{"compound": "ordered SnS0.5Se1.5", "space_group": "P3m1", "system": "Nb(Sn) (next to 6 Se), 1 in 8", "method": "SevenNet-l3i5+D3(BJ) (machine-learned potential)", "substitution energy [eV]": -1.3}
{"compound": "(11-20) ScZnAlO4 surface", "space_group": "R3m", "system": "6.5 Å film", "method": "DFT (PBEsol)", "electron affinity (EA) [eV]": 2.8}
{"compound": "1T-tin diselenide", "space_group": "P-3m1", "system": "free-standing 2D crystal, 4 layers", "method": "HSE06@PBE", "VBM depth below vacuum [eV]": 6.4}
{"compound": "CsCdI2Br", "space_group": "P4/mmm", "method": "DFT (PBEsol)", "remark": "doubtful: the cell and its end members may not have kept one structure", "enthalpy of mixing ΔH_mix from the Pm-3m end members CsCdBr3 and CsCdI3 [meV/atom]": 6.332}
{"compound": "Bi3SbS6", "system": "free-standing 2D crystal", "method": "DFT (PBE)", "remark": "doubtful", "VBM depth below vacuum [eV]": 6.1}
{"compound": "Pt2Ni5", "space_group": "R-3m", "method": "EAM (force field)", "Voigt–Reuss–Hill shear modulus [GPa]": 61.93, "Young's modulus E in the Hill approximation [GPa]": 166.8, "C11 [GPa]": 284.2, "C12 [GPa]": 146.4, "C13 [GPa]": 122.8, "C33 [GPa]": 285.2}
{"compound": "LaB3C3", "space_group": "R3m", "method": "DFT (PBEsol)", "DOS near EF (about ±0.4 eV) [states/eV per atom]": 0.202}
{"compound": "Sc3PO7", "space_group": "R3m", "system": "F(O) (4-fold site), 14.3% F", "method": "DFT (PBE)", "cell spin magnetic moment [μB]": 1, "maximum atom-resolved spin moment [μB]": 0.202}